{"compound": "Ga2NbNi2Zr", "space_group": "P-62m", "method": "r²SCAN", "formation energy per atom [eV/atom]": -0.5}